DFT results

We ran DFT-LDA on the neutral V_As defect (site 5 of 6) in monoclinic InGa2Al3As6 in Pm (24-atom cell) (remark: doubtful) and found that its total spin moment per cell is 0.000 μ_B and its largest on-site spin moment is 0.000 μ_B.
When the Ti_Sc defect in rhombohedral ScAl3O6 in R3 (1 in 4) is calculated with DFT (PBEsol), the total spin moment per cell is 0.999 μ_B and the largest on-site spin moment is 0.856 μ_B.
When the neutral As_Ga defect (next to 3 As and 1 Sb) in rhombohedral Ga3AlAs2Sb2 in R3m (32-atom cell) is calculated with PW91, the total spin moment per cell is 0.087 μ_B and the largest on-site spin moment is 0.008 μ_B.
We ran DFT (PBE) on the neutral V_Mg defect in trigonal SrMg2N2 in P-3m1 (30-atom cell) (remark: doubtful: the moment doesn't fit the electron count, so bands are partly filled on this k-mesh) and found that its total spin moment per cell is 1.704 μ_B and its largest on-site spin moment is 0.248 μ_B.
We ran PBE+U on the Cu_Mg defect (site 2 of 2) in trigonal MgZn2O3 in P3m1 (1 in 6) and found that its total spin moment per cell is 1 μ_B and its largest on-site spin moment is 0.723 μ_B.
We ran rev-vdW-DF2 on the neutral V_Te defect (next to 3 Y) in trigonal Ge2Y2Te5 in P-3m1 (36-atom cell) (remark: doubtful) and found that its total spin moment per cell is 0.111 μ_B and its largest on-site spin moment is 0.019 μ_B.
When the neutral V_Zn defect in orthorhombic Mg3ZnS4 in Cmmm (32-atom cell) is calculated with DFT (PBE) (remark: doubtful), the total spin moment per cell is 0.386 μ_B and the largest on-site spin moment is 0.046 μ_B.
When the Te_I defect (site 1 of 3) in trigonal Ag4BrI3 in P3m1 (1 in 12) is calculated with PBE+D3(BJ) (remark: doubtful), the total spin moment per cell is 0.300 μ_B and the largest on-site spin moment is 0.062 μ_B.
We ran DFT (PBEsol) on B substituting for Zn (site 2 of 4) in MgZn4SSe4 in R3m (1 in 12) (remark: doubtful) and found that its total spin moment per cell is 0.298 μ_B and its largest on-site spin moment is 0.027 μ_B.
We ran DFT-LDA on the neutral V_Br defect in trigonal Ge3BrI5 in P3m1 (36-atom cell) (remark: doubtful: the moment doesn't fit the electron count, so bands are partly filled on this k-mesh) and found that its total spin moment per cell is 0.777 μ_B and its largest on-site spin moment is 0.173 μ_B.
When the In_Si defect in trigonal SiGe11 in P3m1 (1 in 4) is calculated with DFT (PBEsol) (remark: doubtful), the total spin moment per cell is 0.000 μ_B and the largest on-site spin moment is 0.000 μ_B.
We ran DFT (r2SCAN) on the neutral V_Ta defect in ferroelectric LiTaO3 in R3c (40-atom cell) and found that its total spin moment per cell is 5 μ_B and its largest on-site spin moment is 0.968 μ_B.
We ran DFT (r2SCAN) on a neutral Zr vacancy in HfZrO4 in I-4m2 (30-atom cell) and found that its total spin moment per cell is 4 μ_B and its largest on-site spin moment is 0.670 μ_B.
When the neutral Al_As defect in B3 AlAs (32-atom cell) is calculated with PBE+D3(BJ) (remark: doubtful), the total spin moment per cell is 1.928 μ_B and the largest on-site spin moment is 0.657 μ_B.
We ran hybrid DFT (HSE06) on the Ge_N defect (site 1 of 4) in trigonal YGa3N4 in P3m1 (25% Ge) (remark: doubtful: the k-mesh, or the interpolation on it, may be too coarse) and found that its total spin moment per cell is 0.040 μ_B and its largest on-site spin moment is 0.034 μ_B.
We ran DFT (PBEsol) on a neutral Si vacancy (site 1 of 7) in Sn3Si7 in Cm (30-atom cell) (remark: doubtful) and found that its total spin moment per cell is 0.235 μ_B and its largest on-site spin moment is 0.030 μ_B.